| Compound | Space group | Case | Functional | Calculated Eg (direct) [eV] | experimental value |
|---|---|---|---|---|---|
| Al3PAs2 | P3m1, No. 156 | - | HSEsol | 2.814 | - |
| MgTaNbO6 | P-421m, No. 113 | (100)-oriented surface, 4.7 Å film | DFT-PBEsol | 3.117 | - |
| Si3N4 | - | (0001) film, about 7 Å thick | DFT-PBEsol | 1.897 | - |
| InSe | R3m | - | HSE06+D3(BJ) | 1.053 | smallest direct gap 1.35 eV (rhombohedral) |